Calculated properties

formula & symmetry & functional & volume [Å³ per atom] \\
\hline
cubic Nb₄SiS₈ & No. 216 & r2SCAN+rVV10 & 18.8 \\
monoclinic NiAl₂P₂S₈ & No. 12 & r2SCAN+rVV10 & 19.9 \\